First-principles data

| compound | space group | case | theory | work function [eV] |
|---|---|---|---|---|
| Th2Cu7Ga3 | P2/m | (100) surface | DFT (r2SCAN) | 3.98 |
| Ge6 Pt4 Y3(010) | P2_1/m | - | DFT (r2SCAN) | 4.24 |
| Cd6 Nd1(111) | P4/mmm | - | DFT (r2SCAN) | 3.66 |
| DyAl2Ge2 | P-3m1 | (10-11) surface | DFT (r2SCAN) | 3.48 |
| Cr1 Pt5(131) | Cmmm | - | DFT (r2SCAN) | 5.38 |
| In1 S1 Sc2(10-14) | R-3m | - | DFT (r2SCAN) | 3.41 |
| Cu2 In1 Y2(211) | P4/mbm | - | DFT (r2SCAN) | 3.50 |
| Ba4 N4 U1(203) | C2/m | - | DFT (r2SCAN) | 2.47 |
| In1 Ni2 Y2(111) | Cmmm | spin-unpolarized | DFT (r2SCAN) | 3.59 |
| As3 Si3 Ti10(10-10) | P-62m | - | DFT (r2SCAN) | 4.44 |
| MoBe | Pm-3m | (211) surface | DFT (r2SCAN) | 3.84 |
| Cu1 Si3 Sr2(110) | Fmmm | - | DFT (r2SCAN) | 3.16 |
| C1 Ru3 Th1(221) | Pm-3m | - | DFT (r2SCAN) | 3.87 |
| Mo1 Ru8(301) | I4/mmm | - | DFT (r2SCAN) | 4.90 |
| Hf5Sn3 | P63/mcm | (11-20) surface | r2SCAN+rVV10 | 4.65 |
| RbPb2Sn2 | I4/mmm | (001) surface | r2SCAN+rVV10 | 2.97 |
| PrPd2Ga | Pnma | (201) surface | DFT (r2SCAN) | 3.59 |
| Pr6N5 | C2/m | (021) surface | DFT (r2SCAN) | 2.59 |
| Al2 Cu3 Sc1(10-13) | P-3m1 | - | DFT (r2SCAN) | 3.98 |
| Ga1 Ni6 Ti1(113) | P4/mmm | spin-unpolarized | DFT-PBEsol | 4.78 |
| Hf3 Si4 Zr2(210) | P4_12_12 | - | DFT (r2SCAN) | 3.82 |
| Ni1 Pd1 Te1(100) | Pnma | spin-unpolarized | DFT (r2SCAN) | 4.63 |
| Ba6 Cu1 Pt1(2-1-16) | R-3 | - | DFT (r2SCAN) | 2.35 |
| Mo3 Nb1(110) | Fm-3m | - | r2SCAN+rVV10 | 4.61 |
| C1 P2 Sc6(10-2) | P2_1/c | - | DFT (r2SCAN) | 3.33 |
| Mo3 N1 Zn2(211) | P4_132 | - | DFT (r2SCAN) | 4.08 |
| In3Te2 | R-3m | (0001) surface | r2SCAN+rVV10 | 4.24 |
| C1 Nb1 Ti3(100) | C2/m | - | DFT (r2SCAN) | 4.12 |
| Ga6 Li1 Ti1(101) | P4/mmm | - | DFT (r2SCAN) | 4.15 |
| Ni2 Si2 Zn1(10-10) | P-3m1 | spin-unpolarized | DFT (r2SCAN) | 4.56 |
| LaSnBi | Cmcm | (131) surface | r2SCAN+rVV10 | 3.77 |
| Hf2 Ni3 P3(001) | Pnma | spin-unpolarized | DFT (r2SCAN) | 4.45 |